monoclinic SrCd$_2$CoF$_8$ in #10; r2SCAN+U; shortest Co–F bond length: 2.15 angstrom; shortest Cd–F bond length: 2.28 angstrom; shortest Sr–F bond length: 2.40 angstrom
Hf4Zr in R-3m; r²SCAN; d$_{NN}$(Hf–Hf): 3.15 angstrom; d$_{NN}$(Zr–Zr): 3.17 angstrom
monoclinic La$_5$Ni$_2$Pd$_5$ in #12; r²SCAN; shortest Ni–Pd bond length: 2.55 angstrom; d$_{NN}$(Pd–Pd): 2.85 angstrom; shortest La–Pd bond length: 2.95 angstrom; shortest La–Ni bond length: 2.98 angstrom
orthorhombic Mn$_3$Ta$_2$S$_8$ in #55; r²SCAN; shortest Mn–S bond length: 2.28 angstrom; shortest Ta–S bond length: 2.47 angstrom
Mg6BiSb in Amm2; r2SCAN+rVV10; d$_{NN}$(Mg–Mg): 2.94 angstrom; shortest Mg–Sb bond length: 2.96 angstrom; shortest Mg–Bi bond length: 3.08 angstrom
orthorhombic K$_3$RuO$_3$ in #63; r²SCAN; shortest Ru–O bond length: 1.81 angstrom; shortest K–O bond length: 2.64 angstrom
cubic La$_2$MgAl in #225; r²SCAN; shortest La–Al bond length: 3.36 angstrom; shortest La–Mg bond length: 3.36 angstrom
tetragonal LaNiAuSi$_2$ in #119; r²SCAN; d$_{NN}$(Si–Si): 2.43 angstrom; shortest Au–Si bond length: 2.48 angstrom; shortest Ni–Si bond length: 2.48 angstrom; shortest La–Si bond length: 3.23 angstrom
tetragonal HfNbC$_2$ in #123; r²SCAN; shortest Hf–C bond length: 2.27 angstrom; shortest Nb–C bond length: 2.27 angstrom
hexagonal Ce$_5$Sn$_3$ in #193; r²SCAN; shortest Ce–Sn bond length: 3.22 angstrom; d$_{NN}$(Ce–Ce): 3.30 angstrom
orthorhombic Mg$_3$Au$_2$Zn$_2$ in #65; r²SCAN; d$_{NN}$(Zn–Zn): 2.44 angstrom; shortest Au–Zn bond length: 2.64 angstrom; shortest Mg–Zn bond length: 2.81 angstrom; d$_{NN}$(Mg–Mg): 2.93 angstrom
triclinic Rb$_2$Li$_2$SiO$_4$ in #2; r²SCAN; shortest Si–O bond length: 1.62 angstrom; shortest Li–O bond length: 1.86 angstrom; shortest Rb–O bond length: 2.76 angstrom
monoclinic KMgAsTe$_3$ in #11; r2SCAN+rVV10; shortest As–Te bond length: 2.63 angstrom; shortest Mg–Te bond length: 2.78 angstrom; shortest K–Te bond length: 3.56 angstrom
hexagonal BaSrAu$_4$ in #191; r²SCAN; d$_{NN}$(Au–Au): 2.77 angstrom; shortest Sr–Au bond length: 3.34 angstrom; shortest Ba–Au bond length: 3.53 angstrom
hexagonal HfTi$_4$Sn in #191; r²SCAN; d$_{NN}$(Ti–Ti): 2.73 angstrom; shortest Hf–Sn bond length: 2.89 angstrom
Mo6PCl17 in Imm2; r2SCAN+U+rVV10; shortest Mo–Cl bond length: 2.30 angstrom; shortest Mo–P bond length: 2.63 angstrom
Sc2Ni15Ir2 in R-3m; r²SCAN; d$_{NN}$(Ni–Ni): 2.33 angstrom; shortest Ni–Ir bond length: 2.48 angstrom; shortest Sc–Ir bond length: 2.84 angstrom
PdVS2 in R-3m; r²SCAN; shortest Pd–S bond length: 2.28 angstrom; shortest V–S bond length: 2.34 angstrom
monoclinic Y$_2$Mo$_4$Al$_3$C$_3$ in #15; r²SCAN; shortest Mo–C bond length: 2.08 angstrom; shortest Y–C bond length: 2.48 angstrom; d$_{NN}$(Al–Al): 2.75 angstrom
monoclinic BaPd$_2$Te$_4$ in #11; r2SCAN+rVV10; shortest Pd–Te bond length: 2.60 angstrom; d$_{NN}$(Te–Te): 2.82 angstrom; shortest Ba–Te bond length: 3.45 angstrom
tetragonal Pd$_2$Bi in #139; r²SCAN; shortest Pd–Bi bond length: 2.82 angstrom
C20H32CoN10O8 in P-1; r2SCAN+rVV10; shortest O–H bond length: 0.98 angstrom; shortest C–H bond length: 1.08 angstrom; shortest O–N bond length: 1.25 angstrom; shortest C–N bond length: 1.32 angstrom; shortest Co–N bond length: 2.09 angstrom
Ag2Zn3 in C2/m; r²SCAN; d$_{NN}$(Zn–Zn): 2.63 angstrom; shortest Ag–Zn bond length: 2.71 angstrom
orthorhombic MnCoP$_2$ in #31; r²SCAN; shortest Mn–P bond length: 2.21 angstrom; shortest Co–P bond length: 2.23 angstrom
tetragonal La$_2$ThPN$_5$ in #140; r²SCAN; shortest P–N bond length: 1.65 angstrom; shortest La–N bond length: 2.49 angstrom; shortest Th–N bond length: 2.76 angstrom
tetragonal Y$_4$ScAg in #123; r²SCAN; shortest Y–Ag bond length: 3.15 angstrom; shortest Y–Sc bond length: 3.44 angstrom
La2NiPd4Sb3 in P-4m2; r²SCAN; shortest Ni–Pd bond length: 2.58 angstrom; shortest Pd–Sb bond length: 2.58 angstrom; shortest La–Sb bond length: 3.44 angstrom
orthorhombic La$_4$SbSe$_3$ in #65; r2SCAN+rVV10; shortest La–Se bond length: 3.04 angstrom; shortest La–Sb bond length: 3.16 angstrom
tetragonal Rh$_2$NiGa in #123; r²SCAN; shortest Rh–Ga bond length: 2.56 angstrom; shortest Rh–Ni bond length: 2.56 angstrom
orthorhombic ZrAuZnGa in #47; r²SCAN; shortest Au–Zn bond length: 2.85 angstrom; shortest Zr–Ga bond length: 2.85 angstrom
monoclinic AgAuTe in #12; r2SCAN+rVV10; shortest Au–Te bond length: 2.62 angstrom; shortest Ag–Te bond length: 2.81 angstrom
orthorhombic VMnAlB$_2$ in #38; r²SCAN; d$_{NN}$(B–B): 1.76 angstrom; shortest V–B bond length: 2.21 angstrom; shortest Mn–B bond length: 2.24 angstrom; shortest Al–B bond length: 2.26 angstrom